DFT results

Calculations on hexagonal Hf3Rh2Au3 (#189) with r²SCAN yield an elastic constant C11 of 269 GPa, an elastic constant C12 of 130 GPa, an elastic constant C13 of 122 GPa, an elastic constant C33 of 218 GPa and an elastic constant C44 of 65.8 GPa.